substitutional Se on the S site in a freestanding puckered SnS monolayer was studied in hybrid DFT (HSE06) (remark: the defect holds the carrier little better than the perfect sheet does; one charge is never the lowest in HSE06 (negative U); an unsure charge correction; such values missed their lab check), where its transition level above valence band (+2/+1) equals 0.02 eV, its transition level below conduction band (+2/+1) equals 2.21 eV and its transition level relative to the vacuum level (+2/+1) equals -5.19 eV. Within PBEsol on HSE06 geometries, Y on Ge's site in diamond-cubic Ge [Fd-3m] (at the measured lattice, charge 0, spin 1/2, about C3v symmetry, nucleus: Ge with 4 Ge at 2.45 to 2.48 Å, 4.35 Å from the atom with the most spin, mean of 3 alike) (remark: this charge is never the stable one; probably depends on the cell's size; sensitive to the k-mesh) is found to have a net spin on the atom (in its Voronoi cell) of 0.023 electrons.